Computed values

r2SCAN+rVV10 gives a surface Al atom (bonded to 6 O; 0.9 Å below the surface's top heavy atom; one of 7 alike) of hydroxyl-terminated α-Al2O3(0001) at a bridging OH coverage of 15.3 nm⁻² a shortest Al-O bond distance of 1.82 Å and an Al-O bond length (max) of 1.95 Å.